When YFeO3 (space group Pm-3m) is calculated with GGA-PBE, the density of electronic states g(E) within roughly 0.2 eV on either side of the Fermi level is 0.486 states/eV per atom, the spin polarisation in the vicinity of the Fermi level is -66.57 %, the maximum atom-resolved spin moment is 2.244 Bohr magnetons, the G_Hill is 70.68 GPa, the E_VRH is 187.7 GPa and the elastic tensor component C11 is 295.0 GPa.
We ran GGA-PBE on MoNb (space group Imma, #74) and found that its density of electronic states g(E) within roughly 0.2 eV on either side of the Fermi level is 0.615 states/eV per atom, its Fermi velocity averaged over the Fermi surface is 6.718 10⁵ m/s, its G_Hill is 81.38 GPa, its E_VRH is 216.8 GPa, its Drude ħω_p (rms average over x, y and z) is 7.215 eV and its bulk resistivity × MFP, directional mean is 7.524 10⁻¹⁶ Ω m².
When AlC2GeZr4 (space group P-6m2, #187) is calculated with rev-vdW-DF2, the density of electronic states g(E) within roughly 0.2 eV on either side of the Fermi level is 0.361 states/eV per atom.
When GeTa (space group F-43m, #216) is calculated with GGA-PBEsol, the density of electronic states g(E) within roughly 0.2 eV on either side of the Fermi level is 0.802 states/eV per atom and the Fermi velocity averaged over the Fermi surface is 3.926 10⁵ m/s.
We ran GGA-PBE on ordered Hf0.5Ti0.5N (space group P-3m1, #164) (remark: doubtful) and found that its density of electronic states g(E) within roughly 0.2 eV on either side of the Fermi level is 0.347 states/eV per atom.
When C2Cr2TiW (space group P4mm, #99) ([110] axis strained by +1.5%, remaining dimensions unchanged) is calculated with DFT-LDA, the density of electronic states g(E) within roughly 0.2 eV on either side of the Fermi level is 0.613 states/eV per atom.
We ran DFT-LDA on WC-type NNb (space group P-6m2, #187) and found that its density of electronic states g(E) within roughly 0.2 eV on either side of the Fermi level is 0.122 states/eV per atom.
We ran DFT-LDA on B2 RuZr (space group Pm-3m, #221) and found that its density of electronic states g(E) within roughly 0.2 eV on either side of the Fermi level is 0.313 states/eV per atom.